First-principles data

We ran PBEsol on a monoclinic TaTiSiGe(010) slab in Cm (7.1 Å thin film) (remark: doubtful: it includes the strain energy of another functional's geometry) and found that its surface formation energy is 1.98 J m⁻². When a tetragonal MgNa4Te2Cl2(100) slab in I4/mmm (5.9 Å thin film) is calculated with r²SCAN, the surface formation energy is 0.12 J m⁻².